{"compound": "ferroelectric orthorhombic hafnium oxide", "system": "N atom occupying an O lattice site next to an Al atom occupying a Hf lattice site, charge +1, spin 1/2, on the O site with 3 Hf at a mean 2.10 Å, about C1 symmetry, nucleus: O with 1 Al at 1.93 Å and 2 Hf at 2.05 to 2.12 Å, 2.67 Å from the atom with the most spin", "method": "r²SCAN on HSE06 geometries", "remark": "the electron may be partly the host's own; in a test radical the isotropic part was over 25% off the all-electron value", "isotropic ¹⁷O HFCC [MHz]": -6.48, "¹⁷O anisotropic HFCC A_aniso (A∥ = A_iso + 2A_aniso) [MHz]": -3.58}
{"compound": "corundum (alumina)", "system": "Zn atom occupying an Al lattice site next to a Si atom occupying an Al lattice site, charge -1, spin 1/2, about C1 symmetry, nucleus: O with 3 Al at 1.79 to 1.91 Å, 2.36 Å from the atom with the most spin", "method": "HSE06 hybrid DFT", "remark": "this charge is never the stable one", "isotropic ¹⁷O HFCC [MHz]": -111, "¹⁷O anisotropic HFCC A_aniso (A∥ = A_iso + 2A_aniso) [MHz]": -13.5, "¹⁷O quadrupolar coupling constant CQ [MHz]": 2.60, "asymmetry parameter of the electric-field-gradient (EFG) tensor": 0.74, "spin-up minus spin-down electron count in the atom's Voronoi cell [electrons]": 0.099, "s-orbital spin population in the atom's PAW sphere [electrons]": 0.012}
{"compound": "baddeleyite (zirconia)", "system": "Sc atom occupying a Zr lattice site, charge +1, spin 1, about C1 symmetry, nucleus: O with 3 Zr at 2.04 to 2.23 Å, 2.65 Å from the atom with the most spin", "method": "HSE06 hybrid DFT", "remark": "a lower, rearranged state exists", "isotropic ¹⁷O HFCC [MHz]": -7.16, "¹⁷O anisotropic HFCC A_aniso (A∥ = A_iso + 2A_aniso) [MHz]": -6.14, "¹⁷O quadrupolar coupling constant CQ [MHz]": -1.58, "asymmetry parameter of the electric-field-gradient (EFG) tensor": 0.65, "spin-up minus spin-down electron count in the atom's Voronoi cell [electrons]": 0.073, "s-orbital spin population in the atom's PAW sphere [electrons]": 0.002}
{"compound": "HfZrO₄ (HZO)", "space_group": "Pc", "system": "Si atom occupying a Hf lattice site next to a Ga atom occupying a Hf lattice site, polar orthorhombic phase, Hf and Zr in alternate (001) planes, charge 0, spin 1/2, about C1 symmetry, nucleus: O with 1 Si at 1.74 Å and 1 Zr at 2.39 Å, with the most spin", "method": "HSE06 hybrid DFT", "remark": "a lower, rearranged state exists", "isotropic ¹⁷O HFCC [MHz]": -49.0, "¹⁷O anisotropic HFCC A_aniso (A∥ = A_iso + 2A_aniso) [MHz]": -112, "¹⁷O quadrupolar coupling constant CQ [MHz]": -11.0, "asymmetry parameter of the electric-field-gradient (EFG) tensor": 0.86, "spin-up minus spin-down electron count in the atom's Voronoi cell [electrons]": 0.713, "s-orbital spin population in the atom's PAW sphere [electrons]": 0.011}